short-circuited Ru(0001)/Pca2_1-HfO2(111)/Ru(0001) heterostructure, 6 cation planes thick, hcp Ru strained to fit the film, abrupt single-domain model, polarization counted from cubic fluorite, with 1/2 H added for each outermost cation at its top interface, polarized toward the top interface; LDA on r²SCAN+rVV10 geometries (remark: not checked against measurements); change in the top electron barrier on going from the stoichiometric to the off-stoichiometric interface: -0.10 eV
(001)-oriented polar orthorhombic Hf0.5Zr0.5O2 (space group Pca2_1) between short-circuited oxygen-terminated IrO2(100) electrodes, 8 cation planes thick, ordered alloy, rutile IrO2 strained to fit the film, abrupt single-domain model, polarization counted from cubic fluorite, with 1/2 N added for each outermost cation at its top interface, polarized away from the top interface; RPBE on r²SCAN+rVV10 geometries (remark: not checked against measurements; an electrode reconstructed; the reference film became distorted at an interface); change in the top electron barrier on going from the stoichiometric to the off-stoichiometric interface: -0.57 eV